According to r2SCAN+rVV10, an O atom (bonded to O, and to 2 Cu of the surface) of intact adsorbed HO2 on pristine Cu(111) (coverage 1.14 per nm²) (remark: at best metastable, as a reacted form is lower) has a bond length d(O-O) of 1.53 Å, a d_min(O_ads–Cu_surf) of 1.98 Å, a d_max(O–Cu_surf) of 1.99 Å and a height above the topmost non-hydrogen atom of the adsorbate-free surface of 1.5 Å.